compound	symmetry	functional	remark	net spin moment [μ_B/atom]
tetragonal bismuthyl bromide	P4/nmm	r2SCAN meta-GGA	-	0.00
α-sodium trioxovanadate(V)	-	r2SCAN meta-GGA	-	0.00
Cu1 S2 Sm1	P3m1	HSE06 hybrid DFT	4f moments left out	0.00
B2 Ga2 O7 Sr1	Cmcm	HSE06 hybrid DFT	-	0.00
Ca1 In2 Rh1	Pnma	r2SCAN meta-GGA	-	0.00
CeIrIn2	Cmcm	r2SCAN meta-GGA	-	0.00
Sb1 Te2 Y3	C2/m	r²SCAN+rVV10	-	0.00
barium manganate(V) (Ba₃Mn₂O₈)	R3̄m	r²SCAN+U	-	0.00
Ag2 O4 Si1 Zn1	Pc	r2SCAN meta-GGA	-	0.00
Ru2 Si2 Tm1	I4/mmm	r2SCAN meta-GGA	4f moments left out	0.00
As1 Cu1 Hf1 Si1	P4/nmm	r²SCAN+rVV10	-	0.00
Ce1 Cu1 Ge2	Cmcm	r2SCAN meta-GGA	-	0.00